Simulation summary

Calculations on an In atom (bonded to 6 O at 2.10 to 2.24 Å) in amorphous In-Ga-Zn oxide (In:Ga:Zn = 3:2:1) (defect-free, quenched sample 4) with HSE06 on r2SCAN geometries (remark: such values missed their lab check, which had only other elements; a learned potential made the glass) yield a ¹¹⁵In C_Q of 179 MHz.
Calculations on an In atom (bonded to 5 O; to 6 O without the defect; 3.35 Å from the defect) at an O vacancy holding one H (charge -1; as H on metal; the missing O was bonded to 2 In and 1 Ga; nearest metals Ga at 1.5 Å, In at 2.0 Å, In at 2.6 Å, In at 3.2 Å and Ga at 3.2 Å) in amorphous In-Ga oxide (In:Ga = 2:1) with HSE06 on r2SCAN geometries (remark: such values missed their lab check, which had only other elements; a learned potential made the glass; it may ionize in a larger cell; metals trap two of the electrons, and in HSE06 such forms are almost never as stable as charge +1) yield a ¹¹⁵In C_Q of 373 MHz.
Calculations on an In atom (bonded to 6 O; 2.72 Å from the defect) at an O vacancy (charge +2; the missing O was bonded to 3 In and 1 Ga; nearest metals In at 2.1 Å, Ga at 2.4 Å, In at 2.5 Å, In at 2.7 Å and Ga at 3.3 Å) in a-In-Ga-O (cation ratio In:Ga = 3:1) with HSE06 on r2SCAN geometries (remark: such values missed their lab check, which had only other elements; a learned potential made the glass) yield a ¹¹⁵In C_Q of -168 MHz.
With LAK on r2SCAN geometries, we obtain for an In atom (bonded to 4 O and 1 H; to 5 O without the defect; 1.83 Å from the defect) at an O vacancy holding two H (charge 0; as two H on metals; the missing O was bonded to 4 In; nearest metals In at 2.1 Å, In at 2.2 Å, In at 2.4 Å, In at 2.6 Å and In at 3.8 Å) in a-In–Ga–Zn–O with cation ratio In:Ga:Zn = 3:1:1 (remark: such values missed their lab check, which had only other elements; a learned potential made the glass; the structure isn't a minimum in HSE06) a ¹¹⁵In C_Q of 245 MHz.